* 4H-SiC (space group P63mc), Na on Si's site, 4H polytype, quasi-cubic (k) Si site, neutral, 3 unpaired electrons, 1e20 defects/cm³, averaged over directions: PBEsol (partly with r2SCAN force constants) + T-matrix and Boltzmann transport (remark: the same calculation in r2SCAN missed its lab check; leaves out scattering by the defect's spin or reorientation; the change in the bonds probably reaches beyond the atoms calculated; from a small supercell, whose images affect the defect strongly) phonon heat conductivity at a temperature of 200 K 272 W m-1 K-1, phonon heat conductivity at a temperature of 400 K 124 W m-1 K-1, phonon heat conductivity at a temperature of 600 K 85.6 W m-1 K-1